Computed values

YScGe₂O₇ (space group C2) was studied in DFT-LDA (remark: doubtful: it includes the strain energy of another functional's geometry), where its E_form equals -2.89 eV per atom.
Within rev-vdW-DF2, WPtCd (space group P4/nmm) (remark: doubtful: it includes the strain energy of another functional's geometry) is found to have an E_form of -0.14 eV per atom.